1. Mo(110) (clean surface), MoOCl4 adsorbed on a full inhibitor layer of ethanol (bound by EtOH → C2H5O* + ½ H2; 5.9 per nm²), simulation cell cross-section 1.54 nm²: r2SCAN+rVV10 (remark: the adsorbed precursor is ionized, so this holds only at about one per cell) d(Mo_mol···H_inh), shortest 2.67 Å, Δz of the precursor's Mo from the undisturbed layer's top heavy atom, positive above it 2.5 Å, adsorbate net charge from Bader analysis -0.89 e
2. a-Al<sub>2</sub>O<sub>3</sub> slab with 7.2 surface OH per nm², MoCl5 adsorbed on a full inhibitor layer of pivalic acid (bound by tBuCOOH + OH* → C5H9O2* + H2O; 3.6 per nm²), simulation cell cross-section 1.11 nm²: r2SCAN+rVV10 (remark: one patch of a glass that a learned potential made; the slab has a lower form) d(Mo_mol···H_inh), shortest 2.99 Å, Δz of the precursor's Mo from the undisturbed layer's top heavy atom, positive above it 2.9 Å, adsorbate net charge from Bader analysis -0.01 e
3. amorphous Si<sub>3</sub>N<sub>4</sub> surface with 4.3 NH<sub>2</sub> nm⁻² and 4.3 NH nm⁻², bis(tert-butylimido)bis(dimethylamido)molybdenum adsorbed on a full inhibitor layer of acetylacetone (enol) (bound by Hacac + NH2* → C5H7O2* + NH3; 3.4 per nm²), less one molecule per cell,, simulation cell cross-section 1.16 nm²: r2SCAN+rVV10 (remark: crowded by its periodic images; one patch of a glass that a learned potential made; the slab has a lower form) d(Mo_mol···H_inh), shortest 3.23 Å, Δz of the precursor's Mo from the undisturbed layer's top heavy atom, positive above it 3.1 Å, adsorbate net charge from Bader analysis 0.02 e
4. hydroxylated monoclinic ZrO2(-111), with 4.5 bridging OH per nm², MoO2Cl2 adsorbed on a full inhibitor layer of trimethoxy(propyl)silane (bound by Si(nPr)(OMe)3 + H* → SiC5H13O2* + CH4O; 2.3 per nm²), 1.33 nm² cell: r2SCAN+rVV10 d(Mo_mol···H_inh), shortest 3.21 Å, Δz of the precursor's Mo from the undisturbed layer's top heavy atom, positive above it 0.8 Å, adsorbate net charge from Bader analysis -0.02 e
5. bare TiN(100), MoOCl4 adsorbed on a full inhibitor layer of butylphosphonic acid (bound by BuPO3H2 → PC4H10O3* + ½ H2; 5.6 per nm²), less one molecule per cell,, 1.78 nm² cell: r2SCAN+rVV10 (remark: the adsorbed precursor is ionized, so this holds only at about one per cell) d(Mo_mol···H_inh), shortest 2.92 Å, Δz of the precursor's Mo from the undisturbed layer's top heavy atom, positive above it 0.1 Å, adsorbate net charge from Bader analysis -0.87 e
6. Cu(111) (clean surface), MoO2Cl2 adsorbed on a full inhibitor layer of butylphosphonic acid (bound by BuPO3H2 → PC4H10O3* + ½ H2; 5.4 per nm²), less one molecule per cell,, simulation cell cross-section 1.48 nm²: r2SCAN+rVV10 (remark: the reference layer relaxed to a lower form) d(Mo_mol···H_inh), shortest 2.91 Å, Δz of the precursor's Mo from the undisturbed layer's top heavy atom, positive above it 1.2 Å, adsorbate net charge from Bader analysis -0.28 e